| Formula | Space group | Functional | Remark | Result |
|---|---|---|---|---|
| Y3GaAlN5 | I4mm, #107 | AM05 | doubtful: the gap is so narrow that the bands may be inverted | hole mass (harmonic mean over directions) 0.349 m_e |
| Li2TlAsS4 | I-42m | r2SCAN meta-GGA | doubtful | hole mass (harmonic mean over directions) 0.741 m_e |
| Sc2CaSnO6 | R3, #146 | DFT-LDA | - | hole mass (harmonic mean over directions) 2.781 m_e |
| Ba4CuAuO4Cl2 | C2/m | revTPSS | doubtful | hole mass (harmonic mean over directions) 8.833 m_e |
| Cd3Zn3SeTe5 | P3m1, #156 | DFT-LDA | doubtful: the gap is so narrow that the bands may be inverted | hole mass (harmonic mean over directions) 0.132 m_e |
| SrCd2O3 | Immm, #71 | r2SCAN meta-GGA | - | hole mass (harmonic mean over directions) 1.094 m_e |
| ordered Mg0.25Cd0.25Zn0.5Te | Cm, #8 | r2SCAN meta-GGA | - | hole mass (harmonic mean over directions) 0.292 m_e; highest zone-centre vibration of the computed cell 260.9 cm⁻¹ |
| Na2CaCl4 | C2/m, #12 | r2SCAN meta-GGA | doubtful | hole mass (harmonic mean over directions) 3.461 m_e |
| NaCd2GaSe4 | I-4 | HLE17 | doubtful | hole mass (harmonic mean over directions) 0.635 m_e |
| TiSe2Cl2 | P-1 | optB88-vdW | - | hole mass (harmonic mean over directions) 1.655 m_e |
| K5CuSbAs | R3m, #160 | r2SCAN+D3(BJ)+SOC | - | hole mass (harmonic mean over directions) 1.179 m_e |
| TaIrSi | F-43m, #216 | BEEF-vdW | - | hole mass (harmonic mean over directions) 0.721 m_e; shear modulus (Hill average) 82.50 GPa; Young's modulus (Hill average) 218.8 GPa; elastic constant C11 288.2 GPa; elastic constant C12 170.6 GPa |